* Rh9HfSc2 (P4/mmm): r²SCAN (remark: metallic, and in good metals electrons carry most of the heat) K/μ 2.11, longitudinal sound velocity vL 5.62 km/s, S-wave velocity VS 3.03 km/s, average sound velocity 3.38 km/s, Debye temperature θD 409 K, minimum lattice thermal conductivity 1.1 W/mK
* Al4Au2Hf3 (C2/m): r²SCAN (remark: metallic, and in good metals electrons carry most of the heat) K/μ 1.86, longitudinal sound velocity vL 4.69 km/s, S-wave velocity VS 2.62 km/s, average sound velocity 2.92 km/s, Debye temperature θD 333 K, minimum lattice thermal conductivity 0.81 W/mK
* double perovskite RuLaCa2O6: r²SCAN K/μ 2.43, longitudinal sound velocity vL 6.36 km/s, S-wave velocity VS 3.28 km/s, average sound velocity 3.67 km/s, Debye temperature θD 458 K, minimum lattice thermal conductivity 1.3 W/mK
* Zn4Sr3Ba (P4/mmm): r²SCAN (remark: metallic, and in good metals electrons carry most of the heat) K/μ 1.49, longitudinal sound velocity vL 3.34 km/s, S-wave velocity VS 1.99 km/s, average sound velocity 2.20 km/s, Debye temperature θD 210 K, minimum lattice thermal conductivity 0.42 W/mK
* NbCaGe3 (P6_3/mmc): r²SCAN (remark: metallic, and in good metals electrons carry most of the heat) K/μ 1.86, longitudinal sound velocity vL 5.35 km/s, S-wave velocity VS 2.99 km/s, average sound velocity 3.33 km/s, Debye temperature θD 363 K, minimum lattice thermal conductivity 0.84 W/mK
* VCs2F6 (Immm): r2SCAN+U K/μ 3.60, longitudinal sound velocity vL 2.50 km/s, S-wave velocity VS 1.12 km/s, average sound velocity 1.27 km/s, Debye temperature θD 139 K, minimum lattice thermal conductivity 0.36 W/mK
* Ca9Ge3N2 (P-3m1): r²SCAN (remark: metallic, and in good metals electrons carry most of the heat) K/μ 1.50, longitudinal sound velocity vL 5.38 km/s, S-wave velocity VS 3.20 km/s, average sound velocity 3.54 km/s, Debye temperature θD 366 K, minimum lattice thermal conductivity 0.79 W/mK
* Cu2LiKCl4 (I222): r2SCAN+rVV10 K/μ 1.93, longitudinal sound velocity vL 3.23 km/s, S-wave velocity VS 1.79 km/s, average sound velocity 2.00 km/s, Debye temperature θD 210 K, minimum lattice thermal conductivity 0.47 W/mK
* AgNi2Y2 (Cmmm): r²SCAN (remark: metallic, and in good metals electrons carry most of the heat) K/μ 3.25, longitudinal sound velocity vL 4.13 km/s, S-wave velocity VS 1.93 km/s, average sound velocity 2.17 km/s, Debye temperature θD 240 K, minimum lattice thermal conductivity 0.61 W/mK
* VTiCu6Se8 (P-4m2): r²SCAN (remark: metallic, and in good metals electrons carry most of the heat) K/μ 1.75, longitudinal sound velocity vL 3.48 km/s, S-wave velocity VS 1.98 km/s, average sound velocity 2.20 km/s, Debye temperature θD 233 K, minimum lattice thermal conductivity 0.52 W/mK
* PdNiV (Imm2): r²SCAN (remark: metallic, and in good metals electrons carry most of the heat) K/μ 2.57, longitudinal sound velocity vL 5.76 km/s, S-wave velocity VS 2.91 km/s, average sound velocity 3.27 km/s, Debye temperature θD 416 K, minimum lattice thermal conductivity 1.2 W/mK
* V2TaAg2S6 (P-1): r²SCAN K/μ 2.85, longitudinal sound velocity vL 4.00 km/s, S-wave velocity VS 1.96 km/s, average sound velocity 2.20 km/s, Debye temperature θD 242 K, minimum lattice thermal conductivity 0.60 W/mK